orthorhombic BiTi8O7(010) covered by hexagonal WC(10-11) | r2SCAN+rVV10 | work of separation 4.14 J/m2 | minimum interfacial distance 2.21 angstrom | work function of WC minus that of BiTi8O7 1.05 eV
orthorhombic perovskite lanthanum gallium oxide, partner: Al(001), face: (0 0 1) | DFT-r2SCAN | r²SCAN adhesion energy per unit area on aluminum (001) 1.05 J/m2 | adhesion-to-cohesion ratio for contact with aluminum (001) at the r²SCAN level 0.49 | interface energy γ_int with the (001) face of aluminum from r²SCAN 2.02 J/m2
rhombohedral RbTmO2(10-14) covered by cubic RbBr(110), fit 2 | r2SCAN+rVV10 | work of separation 0.280 J/m2 | minimum interfacial distance 2.93 angstrom | interfacial dipole 0.236 eV
AlZn electrode on Al2O3 | DFT-r2SCAN (remark: a learned potential made the glass) | work function of the separated electrode 4.13 eV | work of adhesion Wad for rigid separation 1.29 J/m2
lutetium scandium oxide (LuScO3) (P63cm, #185) | a fit to the RPA's screening (on r2SCAN's bands) | inverse screening radius 1.44 Å⁻¹
cubic CdF2(110) covered by B2 NdZn(110) | r2SCAN+rVV10 (remark: this method failed a lab check: work of separation) | work of separation 2.27 J/m2
Re(0001)/TiO2(101) (rutile structure) interface | r2SCAN+rVV10 | equilibrium interfacial distance d0 1.35 angstrom
ErCo2B2 (erbium cobalt boride) (I4/mmm, #139), (001) facet, NSP calculation | DFT-r2SCAN | WF 2.03 eV
rhombohedral LaCuO2(01-12)/orthorhombic CaSnO3(010) heterointerface | r2SCAN+rVV10 with HSE06 band edges | valence band step from CaSnO3 to LaCuO2 1.34 eV | conduction band step from CaSnO3 to LaCuO2 0.949 eV
tetragonal GeO2(100) covered by tetragonal MoSi2(001) | r2SCAN+rVV10 | minimum interfacial distance 1.62 angstrom | interfacial dipole -1.31 eV
cubic NaBr(110)/orthorhombic AlInN2(100) [wurtzite (11-20)] heterointerface | r2SCAN+rVV10 with HSE06 band edges | valence band step from AlInN2 to NaBr -1.73 eV | conduction band step from AlInN2 to NaBr 1.09 eV
cubic PbTiO3(100) covered by cubic BaO(100) | r2SCAN+rVV10 | work of separation 2.94 J/m2 | minimum interfacial distance 1.96 angstrom | interfacial dipole -2.58 eV
Al2O3 on top of GaN | r2SCAN with hybrid band edges (remark: a learned potential made the glass; this method failed a lab check: barrier for electrons) | CBO (barrier for electrons) 2.53 eV [measured: the interface of GaN with Al2O3: conduction band offset 2 eV (Al2O3's edge is the higher, ALD Al2O3, XPS)]
orthorhombic Ru5Si3(110) on top of cubic Ge(110) | r2SCAN+rVV10 with HSE06 band edges (remark: this method failed a lab check: a barrier's change between two metals on one substrate) | n-type SBH 0.648 eV | p-type SBH 0.0229 eV
In0.3125Ga0.6875As0.75Sb0.25/In0.0625Al0.5Ga0.4375As0.375Sb0.625 interface, pseudomorphic on InP(001) | HSE06 with spin–orbit coupling | conduction band step from In0.3125Ga0.6875As0.75Sb0.25 to In0.0625Al0.5Ga0.4375As0.375Sb0.625 0.838 eV | valence band step from In0.0625Al0.5Ga0.4375As0.375Sb0.625 to In0.3125Ga0.6875As0.75Sb0.25 -0.0415 eV | calculated band gap Eg of In0.3125Ga0.6875As0.75Sb0.25 0.495 eV | calculated band gap Eg of In0.0625Al0.5Ga0.4375As0.375Sb0.625 1.29 eV
tetragonal Ga2AsP(100) [zincblende (110)] covered by B3 BeTe(110) | r2SCAN+rVV10 | work of separation 1.60 J/m2 | minimum interfacial distance 2.14 angstrom | interfacial dipole -0.144 eV
β-Al0.25Ga1.75O3/β-AlGaO3 on β-Al0.5Ga1.5O3(−201) | a dielectric-dependent hybrid with spin–orbit coupling (remark: this method failed a lab check: barrier for holes) | valence band step from β-AlGaO3 to β-Al0.25Ga1.75O3 0.198 eV
rhombohedral Al2O3(0001) covered by body-centered cubic Mo(110), fit 3 | r2SCAN+rVV10 | minimum interfacial distance 2.47 angstrom | interfacial dipole 0.726 eV
hexagonal GaS(0001) covered by hexagonal Ti(0001) | r2SCAN+rVV10 | minimum interfacial distance 2.30 angstrom | interfacial dipole -0.584 eV
orthorhombic Bi2S3(100) covered by cubic SrF2(110) | r2SCAN+rVV10 | work of separation 0.352 J/m2 | minimum interfacial distance 2.61 angstrom | interfacial dipole -0.766 eV
hexagonal BeO(11-20) covered by body-centered cubic Mo(110) | r2SCAN+rVV10 (remark: this method failed a lab check: work of separation) | work of separation 1.19 J/m2
trigonal MgBr2(0001)/monoclinic HfSe3(001) heterointerface | r2SCAN+rVV10 with HSE06 band edges | valence band step from HfSe3 to MgBr2 -2.20 eV | conduction band step from HfSe3 to MgBr2 2.43 eV
orthorhombic LaYO3(100)/tetragonal CuInSe2(110) heterointerface | r2SCAN+rVV10 with HSE06 band edges | valence band step from CuInSe2 to LaYO3 -1.98 eV | conduction band step from CuInSe2 to LaYO3 3.63 eV
hexagonal MoP(0001) on top of hexagonal AlN(11-20), fit 2 | r2SCAN+rVV10 with HSE06 band edges (remark: this method failed a lab check: a barrier's change between two metals on one substrate) | n-type SBH 2.56 eV | p-type SBH 3.08 eV